Calculations on SrTi(PO4)2 [C2/c] with r²SCAN+rVV10 yield a calculated density of 3.53 g/cc, a formation energy ΔEcp relative to the most competing phases of -11 meV per atom and a cohesive energy Ec of 6.04 eV atom⁻¹. Experiment gives it a density of 3.492 g/cm³ (single crystal, 298 K, X-ray density, single-crystal X-ray diffraction).
Calculations on DyZrSb [I4/mmm] with r²SCAN yield a calculated density of 8.24 g/cc, a formation energy ΔEcp relative to the most competing phases of -6 meV per atom and a density of states at the Fermi energy of 0.95 per eV per atom.